DFT results

Calculations on S replacing Sb (SSb) in AuSnSb (space group P2$_{1}$3) (substituted fraction x = 1/8) with r2SCAN yield a density of electronic states g(E) within roughly 0.4 eV on either side of the Fermi level of 0.355 states/eV per atom.

Calculations on a (11$\bar{2}$0)-oriented BaNbRhO$_{6}$ surface (space group P312) (film 10.5 angstroms in thickness) with HSE06 yield an ionization potential of 7.09 eV.